DFT results

When TmAu (110) (Pm-3m) on a Lu2O3 (110) (Ia-3) substrate is calculated with r²SCAN+rVV10 with HSE06 band edges (remark: this method failed a lab check: a barrier's change between two metals on one substrate; 4f levels left out), the electron barrier is 1.04 eV and the hole barrier is 4.68 eV. We ran r²SCAN+rVV10 with dielectric-dependent hybrid r²SCAN band edges on the AlInAs2 (112) (P-4m2) [zincblende (110)]/CdSe (110) (F-43m) heterojunction, coincidence cell 2 (remark: not checked against measurements) and found that its valence offset (film less substrate) is 0.77 eV and its conduction offset (film less substrate) is 0.60 eV. When a Pd3B/c-BN (110) Schottky contact is calculated with r2SCAN, the interface energy is 3.84 J/m². We ran r²SCAN+rVV10 with HSE06 band edges on Rh (001) on a diamond-structured C (001) substrate and found that its electron barrier is 4.37 eV. When NbRh3 on Ge(001) is calculated with r2SCAN, the interface energy is 0.45 J/m². We ran r²SCAN+rVV10 on Ag (111) on a ZnO (11−20) substrate and found that its spacing is 2.26 Å. We ran r2SCAN on an Y2Au/α-Ga2O3 (0001) Schottky contact and found that its interface energy is -6.24 J/m². We ran HSE06 with r²SCAN's spin-orbit shift on a WSeS/W0.5Mo0.5Se2 van der Waals heterostructure and found that its calculated lower sheet's gap is 1.759 eV and its calculated upper sheet's gap is 1.904 eV.